Simulation summary

[r²SCAN shifted to the HSE06 gap] Ac₆OsO₁₂ (space group R3̄, No. 148): long-wavelength limit of the optical refractive index n∞ = 2.12, electronic dielectric constant = 4.50, 589 nm refractive index = 2.15, Δn (long-wavelength limit) = 0.142, birefringence value (Δn) at λ = 589 nm = 0.155, direct absorption onset at α = 1 μm⁻¹ = 1.54 eV
[r²SCAN shifted to the HSE06 gap] CaYAgSe₃ (space group Cmcm, No. 63): long-wavelength limit of the optical refractive index n∞ = 2.61, electronic dielectric constant = 6.82, 589 nm refractive index = 2.84, Δn (long-wavelength limit) = 0.037, birefringence value (Δn) at λ = 589 nm = 0.049, direct absorption onset at α = 1 μm⁻¹ = 2.48 eV
[r²SCAN+rVV10 shifted to the HSE06 gap] Ba3GaSb3 (space group Cmce): long-wavelength limit of the optical refractive index n∞ = 3.23, electronic dielectric constant = 10.4, 589 nm refractive index = 3.50, Δn (long-wavelength limit) = 0.167, birefringence value (Δn) at λ = 589 nm = 0.105, direct absorption onset at α = 1 μm⁻¹ = 0.98 eV
[r²SCAN+rVV10 shifted to the HSE06 gap] 4H-cadmium bromide: long-wavelength limit of the optical refractive index n∞ = 2.00, electronic dielectric constant = 3.99, 589 nm refractive index = 2.05, Δn (long-wavelength limit) = 0.029, birefringence value (Δn) at λ = 589 nm = 0.031, Abbe number = 26 [observed: CdBr2 (R-3m): refractive index 1.866 (at 589 nm, least principal value)]
[r²SCAN+rVV10 shifted to the HSE06 gap] C12H15ClN2OS (space group P-1): long-wavelength limit of the optical refractive index n∞ = 1.72, electronic dielectric constant = 2.97, 589 nm refractive index = 1.76, Δn (long-wavelength limit) = 0.170, birefringence value (Δn) at λ = 589 nm = 0.187, Abbe number = 30
[r²SCAN shifted to the HSE06 gap] Ca₂YVO₆ (space group P2₁/c, No. 14): long-wavelength limit of the optical refractive index n∞ = 2.24, electronic dielectric constant = 5.03, 589 nm refractive index = 2.38, Δn (long-wavelength limit) = 0.027, birefringence value (Δn) at λ = 589 nm = 0.038, Abbe number = 11
[r²SCAN+U+rVV10 shifted to the HSE06 gap] Ca₃VCl₈ (space group R3̄m, No. 166): long-wavelength limit of the optical refractive index n∞ = 1.70, electronic dielectric constant = 2.90, 589 nm refractive index = 1.73, Δn (long-wavelength limit) = 0.041, birefringence value (Δn) at λ = 589 nm = 0.044, Abbe number = 46
[r²SCAN shifted to the HSE06 gap] Ce₂OS₂ (space group Pnma, No. 62): long-wavelength limit of the optical refractive index n∞ = 2.24, electronic dielectric constant = 5.03, 589 nm refractive index = 2.35, Δn (long-wavelength limit) = 0.106, birefringence value (Δn) at λ = 589 nm = 0.144, direct absorption onset at α = 1 μm⁻¹ = 2.47 eV